{"compound": "rutile tin dioxide", "system": "In-Nb pair (In_{Sn}–Nb_{Sn}), charge +1, spin 1/2, about Cs symmetry, nucleus: Sn with 6 O at 2.06 to 2.08 Å, 3.7 Å from the atom with the most spin", "method": "HSE06 hybrid DFT", "remark": "the isotropic part lacks core polarization", "A(¹¹⁹Sn) principal value (smallest in magnitude) [MHz]": 11.0, "A(¹¹⁹Sn) principal value (middle in magnitude) [MHz]": 12.2, "tin-119 hyperfine tensor eigenvalue with the largest absolute value [MHz]": 12.6}
{"compound": "c-silicon", "system": "Au-Sn pair (Au_{Si}–Sn_{Si}), charge +1, spin 1, about C3v symmetry, nucleus: Sn with 3 Si at 2.54 Å and 1 Au at 2.70 Å, part of the defect, 2.7 Å from the atom with the most spin", "method": "HSE06 hybrid DFT", "remark": "the ground state is unsure; rough, as it's sensitive to the k-mesh; the isotropic part lacks core polarization", "A(¹¹⁹Sn) principal value (smallest in magnitude) [MHz]": 53.2, "A(¹¹⁹Sn) principal value (middle in magnitude) [MHz]": 53.2, "tin-119 hyperfine tensor eigenvalue with the largest absolute value [MHz]": 67.3}